According to M06-SX, Rh3CuAl4 [Pmmm] has a density of states within about 0.2 eV of the Fermi level of 0.255 states/eV per atom.
At the HSE level, β-CuCNS [P6_3mc] (-3% uniaxial strain along [11-20]) shows a mean transverse strain of 0.901 %.
At the r²SCAN level, Pd4Co4Si3Ge [I4mm] (on the lattice of Pd4Pt4Si3Ge) shows a density of states within about 0.4 eV of the Fermi level of 0.575 states/eV per atom, a spin polarisation near the Fermi level of -63.09 % and a largest spin moment on one atom of 1.206 μB.
According to SevenNet-l3i5 (machine-learned potential), Ca6SiGe5 [C2] has a volume of 25 Å³ per atom.